Simulation summary

## In3NbTi4 (space group P4/mmm)
r²SCAN results
shear modulus: 57 GPa
modulus of elasticity in tension: 148 GPa

## CdIn2GeN4 (space group I-42m), In on Cd's site
a hydrogen-like model (on r2SCAN's band mass) results
remark: a hydrogen-like estimate
position of the defect's donor level below E_CBM: 0.01 eV
distance of the deepest charge transition level from the closer band edge: 0.01 eV

## (01-12) InAg4Li4 surface (space group P-3m1)
r²SCAN results
surface formation energy: 0.78 J m⁻²

## trirutile WCr2O6
r2SCAN+rVV10 results
formation energy: -2.44 eV/atom

## NbTi35 (space group P-6m2)
r²SCAN results
formation energy: 0.03 eV/atom

## HfZr4O (space group C2/c)
r²SCAN results
magnetic moment: 0.00 μ_B/atom

## BaGeO3 (space group P21/c)
r²SCAN results
crystal density: 5.16 g cm⁻³
signed distance to the hull of all other phases (positive above): 18 meV atom⁻¹
cohesive energy per atom: 5.37 eV/atom
experimental value: BaGeO3 (hexagonal): density 4.73 g/cm³

## Sn2MgO3 (space group Pnma)
DD-RSH-CAM with spin-orbit coupling results
calculated electronic band gap: 1.87 eV

## Fe5Al8 (space group I-43m)
r²SCAN results
largest local moment: 2.39 Bohr magnetons
saturation magnetization: 0.00 T
unsigned degree of spin polarisation at E_F: 0.00 %
E(lowest non-FM order) − E(FM): -31 meV per magnetic atom

## Ti4ZrN6 (space group Cmcm)
PBEsol results
mean atomic volume: 9.9 Å³ per atom

## 2H-WTe2 (space group P63/mmc)
r2SCAN+D4 results
vacuum level difference across the freestanding monolayer: 0.00 eV

## (001) In5Pd7 surface (space group C2/m)
r²SCAN results
E_vac − E_F: 3.96 eV